When ZrO2:Al (12.5 cat%) in the monoclinic P21/c phase with compensating V_O on 3.12% of sites (stress-free, one quasi-random Zr28Al4O62 cell) is calculated with r²SCAN+rVV10, the Al effective coordination number is 5.3, the average bond length of Al is 1.915 Å, the Zr effective coordination number is 6.5, the average bond length of Zr is 2.128 Å, the O effective coordination number is 3.2 and the average bond length of O is 2.096 Å. When B-substituted wurtzite Al0.75Sc0.25N (8.33% cation-site substitution) (stress-free, one quasi-random Al32Sc12B4N48 cell) is calculated with r²SCAN+rVV10, the Al effective coordination number is 3.9, the average bond length of Al is 1.897 Å, the B effective coordination number is 2.9, the average bond length of B is 1.507 Å, the Sc effective coordination number is 4.0 and the average bond length of Sc is 2.073 Å. We ran r²SCAN+rVV10 on Nd-substituted AlN in the layered hexagonal phase, kept flat, with Nd at 8.33% cation-site occupancy (stress-free, one quasi-random Al44Nd4N48 cell) and found that its Al effective coordination number is 4.3, its average bond length of Al is 1.949 Å, its Nd effective coordination number is 4.9, its average bond length of Nd is 2.284 Å, its N effective coordination number is 4.1 and its average bond length of N is 1.954 Å. We ran r²SCAN+rVV10 on AlN in the flat-layer P6_3/mmc-type hexagonal structure (planarity imposed), with Zn on 33.3% and V on 16.7% of cation sites (stress-free, one quasi-random Al24Zn16V8N48 cell) and found that its Al effective coordination number is 4.3, its average bond length of Al is 1.934 Å, its V effective coordination number is 4.0, its average bond length of V is 1.873 Å, its Zn effective coordination number is 4.2 and its average bond length of Zn is 2.033 Å. We ran r²SCAN+rVV10 on rock salt Al0.75Sc0.25N with Si on 12.5% of the cation sites and compensating vacancies on 4.17% of the cation sites (stress-free, one quasi-random Al28Sc12Si6N48 cell) and found that its Al effective coordination number is 5.7, its average bond length of Al is 2.040 Å, its Sc effective coordination number is 5.8, its average bond length of Sc is 2.155 Å, its Si effective coordination number is 5.2 and its average bond length of Si is 1.902 Å. When Y-substituted wurtzite AlN (8.33% cation-site substitution) (stress-free, one quasi-random Al44Y4N48 cell) is calculated with r²SCAN+rVV10, the Al effective coordination number is 4.0, the average bond length of Al is 1.899 Å, the Y effective coordination number is 4.1, the average bond length of Y is 2.191 Å, the N effective coordination number is 3.8 and the average bond length of N is 1.906 Å. When La-substituted Al0.75Sc0.25N in the layered hexagonal phase, kept flat, with La at 8.33% cation-site occupancy (clamped to the wurtzite phase's (0001) plane at -1% biaxial strain, one quasi-random Al32Sc12La4N48 cell) is calculated with r²SCAN+rVV10, the Al effective coordination number is 3.3, the average bond length of Al is 1.831 Å, the La effective coordination number is 4.0, the average bond length of La is 2.250 Å, the Sc effective coordination number is 3.8 and the average bond length of Sc is 2.023 Å. When In-substituted AlN in the rocksalt structure (In cation-site fraction 50%) (stress-free, one quasi-random Al24In24N48 cell) is calculated with r²SCAN+rVV10, the Al effective coordination number is 5.3, the average bond length of Al is 2.056 Å, the In effective coordination number is 5.7, the average bond length of In is 2.263 Å, the N effective coordination number is 5.1 and the average bond length of N is 2.136 Å. When oxygen-deficient Al-doped rutile TiO2 (4 Ti-site Al and 2 O vacancies in 16 f.u.) (lowest arrangement found, stress-free, space group C2/m) is calculated with r²SCAN+rVV10 (remark: not checked against measurements), the effective coordination number (ECoN) of Al is 5.9, the maximum deviation of aluminum from its ideal crystallographic position is 0.07 Å and the maximum deviation of oxygen from its ideal crystallographic position is 0.18 Å. When sphalerite-type Al0.67Sc0.33N with Ca and Si occupying 4.17% and 4.17% of the cation sublattice, respectively (stress-free, one quasi-random Al28Sc16Si2Ca2N48 cell) is calculated with r²SCAN+rVV10, the Al effective coordination number is 4.0, the average bond length of Al is 1.913 Å, the Sc effective coordination number is 3.9, the average bond length of Sc is 2.072 Å, the Ca effective coordination number is 4.0 and the average bond length of Ca is 2.249 Å. When Sc-substituted wurtzite AlN (16.7% cation-site substitution) (stress-free, one quasi-random Al40Sc8N48 cell) is calculated with r²SCAN+rVV10, the Al effective coordination number is 4.0, the average bond length of Al is 1.898 Å, the Sc effective coordination number is 4.0, the average bond length of Sc is 2.064 Å, the N effective coordination number is 3.9 and the average bond length of N is 1.915 Å. When Mg-Ge co-doped wurtzite AlN with 25% Mg and 25% Ge on the cation sites (stress-free, one quasi-random Al24Mg12Ge12N48 cell) is calculated with r²SCAN+rVV10, the Al effective coordination number is 3.9, the average bond length of Al is 1.891 Å, the Mg effective coordination number is 3.9, the average bond length of Mg is 2.042 Å, the Ge effective coordination number is 3.8 and the average bond length of Ge is 1.867 Å. When wurtzite AlN with Ca on 16.7% of the cation sites and Si on 16.7% of the cation sites ((0001) film at +1% biaxial strain, one quasi-random Al32Ca8Si8N48 cell) is calculated with r²SCAN+rVV10, the Al effective coordination number is 3.8, the average bond length of Al is 1.901 Å, the Ca effective coordination number is 4.1, the average bond length of Ca is 2.266 Å, the Si effective coordination number is 3.8 and the average bond length of Si is 1.778 Å. When sphalerite-type AlN with Zn and V occupying 25% and 12.5% of the cation sublattice, respectively (stress-free, one quasi-random Al30Zn12V6N48 cell) is calculated with r²SCAN+rVV10, the Al effective coordination number is 3.9, the average bond length of Al is 1.884 Å, the V effective coordination number is 3.8, the average bond length of V is 1.815 Å, the Zn effective coordination number is 3.8 and the average bond length of Zn is 2.011 Å. We ran r²SCAN+rVV10 on layered h-Al0.75Sc0.25N (constrained flat) with 6.25 cat.% Ca and charge-compensating nitrogen vacancies (2.08% of N sites) (stress-free, one quasi-random Al33Sc12Ca3N47 cell) and found that its Al effective coordination number is 4.4, its average bond length of Al is 1.961 Å, its Sc effective coordination number is 4.8, its average bond length of Sc is 2.117 Å, its Ca effective coordination number is 4.5 and its average bond length of Ca is 2.265 Å. We ran r²SCAN+rVV10 on AlN in the flat-layer P6_3/mmc-type hexagonal structure (planarity imposed), with Zn on 8.33% and Si on 8.33% of cation sites (clamped to the wurtzite phase's (0001) plane at -2% biaxial strain, one quasi-random Al40Zn4Si4N48 cell) and found that its Al effective coordination number is 3.2, its average bond length of Al is 1.778 Å, its Zn effective coordination number is 3.1, its average bond length of Zn is 1.853 Å, its Si effective coordination number is 3.2 and its average bond length of Si is 1.680 Å. When wurtzite Al0.83Sc0.17N with In on 4.17% of the cation sites (stress-free, one quasi-random Al38Sc8In2N48 cell) is calculated with r²SCAN+rVV10, the Al effective coordination number is 4.0, the average bond length of Al is 1.901 Å, the In effective coordination number is 4.0, the average bond length of In is 2.111 Å, the Sc effective coordination number is 4.0 and the average bond length of Sc is 2.066 Å. We ran r²SCAN+rVV10 on tetragonal (P42/nmc) Hf0.5Zr0.5O2 with Al on 3.12% of the cation sites, Y on 3.12% of the cation sites and compensating vacancies on 1.56% of the O sites (stress-free, one quasi-random Hf15Zr15AlYO63 cell) (remark: the tetragonal cell is distorted, and is tetragonal only on average) and found that its Al effective coordination number is 4.0, its average bond length of Al is 1.810 Å, its Hf effective coordination number is 6.4, its average bond length of Hf is 2.127 Å, its Zr effective coordination number is 6.6 and its average bond length of Zr is 2.146 Å. We ran r²SCAN+rVV10 on anatase-type TiO2 with Ti-site co-doping by 1 Al and 1 Sb per 8 formula units (lowest arrangement found, stress-free, space group P-42m) (remark: not checked against measurements) and found that its effective coordination number (ECoN) of Al is 6, its maximum deviation of aluminum from its ideal crystallographic position is 0.00 Å, its average Sb bond length is 1.972 Å, its length of the shortest bond to any antimony atom is 1.965 Å, its effective coordination number (ECoN) of Sb is 6 and its maximum deviation of antimony from its ideal crystallographic position is 0.00 Å. We ran r²SCAN+rVV10 on layered hexagonal (held flat) Al0.83Sc0.17N with Lu on 8.33% of the cation sites (stress-free, one quasi-random Al36Sc8Lu4N48 cell) and found that its Al effective coordination number is 4.5, its average bond length of Al is 1.971 Å, its Lu effective coordination number is 4.9, its average bond length of Lu is 2.167 Å, its Sc effective coordination number is 4.8 and its average bond length of Sc is 2.104 Å. We ran r²SCAN+rVV10 on Mg-Ta co-doped wurtzite AlN with 16.7% Mg and 8.33% Ta on the cation sites (stress-free, one quasi-random Al36Mg8Ta4N48 cell) and found that its Al effective coordination number is 3.9, its average bond length of Al is 1.894 Å, its Mg effective coordination number is 3.9, its average bond length of Mg is 2.046 Å, its Ta effective coordination number is 3.9 and its average bond length of Ta is 1.943 Å. We ran r²SCAN+rVV10 on Sc-substituted wurtzite AlN (16.7% cation-site substitution) ((0001) film at +2% biaxial strain, one quasi-random Al40Sc8N48 cell) and found that its Al effective coordination number is 4.0, its average bond length of Al is 1.914 Å, its Sc effective coordination number is 4.0, its average bond length of Sc is 2.085 Å, its N effective coordination number is 3.9 and its average bond length of N is 1.932 Å. When Hf0.5Zr0.5O2:Al (6.25 cat%) in the monoclinic P21/c phase with compensating V_O on 1.56% of sites (stress-free, one quasi-random Hf15Zr15Al2O63 cell) is calculated with r²SCAN+rVV10, the Al effective coordination number is 5.2, the average bond length of Al is 1.923 Å, the Hf effective coordination number is 6.6, the average bond length of Hf is 2.122 Å, the Zr effective coordination number is 6.5 and the average bond length of Zr is 2.129 Å. When the perovskite phase of LaAlO3 ((110) film at +2% biaxial strain, space group C2/c) is calculated with r²SCAN+rVV10 (remark: not checked against measurements), the effective coordination number (ECoN) of Al is 6, the maximum deviation of aluminum from its ideal crystallographic position is 0.00 Å and the maximum deviation of oxygen from its ideal crystallographic position is 0.20 Å. When AlN in the flat-layer P6_3/mmc-type hexagonal structure (planarity imposed), with Ca on 8.33% and Si on 8.33% of cation sites (clamped to the wurtzite phase's (0001) plane at -1% biaxial strain, one quasi-random Al40Ca4Si4N48 cell) is calculated with r²SCAN+rVV10, the Al effective coordination number is 3.3, the average bond length of Al is 1.803 Å, the Ca effective coordination number is 4.2, the average bond length of Ca is 2.109 Å, the Si effective coordination number is 3.4 and the average bond length of Si is 1.725 Å. We ran r²SCAN+rVV10 on sphalerite-type AlN with Ca and Si occupying 8.33% and 8.33% of the cation sublattice, respectively (stress-free, one quasi-random Al40Ca4Si4N48 cell) and found that its Al effective coordination number is 3.9, its average bond length of Al is 1.895 Å, its Si effective coordination number is 3.9, its average bond length of Si is 1.780 Å, its Ca effective coordination number is 4.0 and its average bond length of Ca is 2.220 Å. We ran r²SCAN+rVV10 on wurtzite AlN with Ca on 16.7% of the cation sites and Sn on 16.7% of the cation sites (stress-free, one quasi-random Al32Ca8Sn8N48 cell) and found that its Al effective coordination number is 3.9, its average bond length of Al is 1.908 Å, its Ca effective coordination number is 4.0, its average bond length of Ca is 2.269 Å, its Sn effective coordination number is 4.0 and its average bond length of Sn is 2.061 Å. When rocksalt Al0.67Sc0.33N co-doped with 8.33% Be on the cation sublattice and 8.33% O on the anion sublattice (stress-free, one quasi-random Al28Sc16Be4N44O4 cell) is calculated with r²SCAN+rVV10, the Al effective coordination number is 5.8, the average bond length of Al is 2.056 Å, the Sc effective coordination number is 5.9, the average bond length of Sc is 2.155 Å, the Be effective coordination number is 3.0 and the average bond length of Be is 1.735 Å. When La-substituted Al0.75Sc0.25N in the layered hexagonal phase, kept flat, with La at 16.7% cation-site occupancy (stress-free, one quasi-random Al28Sc12La8N48 cell) is calculated with r²SCAN+rVV10, the Al effective coordination number is 4.0, the average bond length of Al is 1.964 Å, the La effective coordination number is 4.6, the average bond length of La is 2.376 Å, the Sc effective coordination number is 4.6 and the average bond length of Sc is 2.132 Å. When In-alloyed AlN in the layered hexagonal phase (layers held flat, 25% In on cation sites, ordered in full columns along c) (stress-free, Al36In12N48 cell) is calculated with r²SCAN+rVV10, the Al effective coordination number is 4.1, the average bond length of Al is 1.950 Å, the In effective coordination number is 4.9, the average bond length of In is 2.153 Å, the N effective coordination number is 4.1 and the average bond length of N is 1.990 Å. When Ga-substituted Al0.75Sc0.25N in the layered hexagonal phase, kept flat, with Ga at 16.7% cation-site occupancy (clamped to the wurtzite phase's (0001) plane at +2% biaxial strain, one quasi-random Al28Sc12Ga8N48 cell) is calculated with r²SCAN+rVV10, the Al effective coordination number is 3.8, the average bond length of Al is 1.896 Å, the Ga effective coordination number is 3.7, the average bond length of Ga is 1.922 Å, the Sc effective coordination number is 4.6 and the average bond length of Sc is 2.069 Å. We ran r²SCAN+rVV10 on Mg-Ge co-doped wurtzite AlN with 4.17% Mg and 4.17% Ge on the cation sites (stress-free, one quasi-random Al44Mg2Ge2N48 cell) and found that its Al effective coordination number is 4.0, its average bond length of Al is 1.889 Å, its Mg effective coordination number is 4.0, its average bond length of Mg is 2.030 Å, its Ge effective coordination number is 4.0 and its average bond length of Ge is 1.874 Å.